When the aqueous cleavage of the Ge-N bond of Ge(OH)3-NHGeH3 (a cluster model of germanium oxynitride) by acid hydrolysis with H3O⁺ (3 further explicit waters, etchant at 1 mol/L, associative path) is calculated with LC-ωPBE-D3(BJ)/SMD//B3LYP-D4 (remark: this method missed its lab check), the Gibbs free energy of activation ΔG‡ at 25 °C for the greatest climb from the reactants or any previously reached minimum is 44.3 kJ/mol and the log10 of the pseudo-first-order Eyring rate constant per bond in s⁻¹ at 25 °C and 1 mol/L etchant is 5.0.
We ran DLPNO-CCSD(T)/CBS//B3LYP-D4 plus ωB97M-V/SMD solvation on aqueous silicon–hydrogen bond oxidation in the Si(SiH3)2(OH)–H cluster model of Si with H2O2 as the oxidizer (3 further explicit waters, etchant at 1 mol/L, an alternative to the lowest path found, one-step oxidation) (remark: this method missed its lab check) and found that its Gibbs free energy of activation ΔG‡ at 25 °C for the greatest climb from the reactants or any previously reached minimum is 141.4 kJ/mol.